Simulation summary

Task: estimate the TASK result for O interstitial near the amorphous Al2O3/amorphous InGaZnO4 interface (0.9 Å from interface 2 in a-Al2O3, bonded to 2 O for q = +2 and to 3 Al for q = -2) (remark: one site in one model; not converged with the cell's size; the same calculation in HSE06 missed its lab check).
Answer: thermodynamic charge-state transition energy (0/-2) measured from the valence band top of amorphous InGaZnO4 1.08 eV

Q: What does r2SCAN meta-GGA give for N on O's site with added H near the interface of amorphous SiO2 on amorphous InGaZnO4 (model 2) (6.4 Å into the amorphous InGaZnO4 from interface 1) (remark: one site in one model; one charge is only metastable; the glass itself may hold the carrier; includes a wider rearrangement of the stack; an unsure charge correction; its depth differs with its charge; the same calculation in HSE06 missed its lab check)?
A: The thermodynamic charge-state transition energy (+6/+5) measured from the valence band top of amorphous InGaZnO4 is -0.09 eV.